Computed values

Task: estimate the r2SCAN+D3(BJ) result for Sb2Se [P-3m1].
Answer: a 4.173 Å and c 17.21 Å

Task: estimate the r2SCAN meta-GGA result for a neutral aluminum-on-tantalum antisite (AlTa) in AlCoTaLi [F-43m] (32-atom host supercell, chemical potentials taken from the elemental phases).
Answer: formation enthalpy 0.8 eV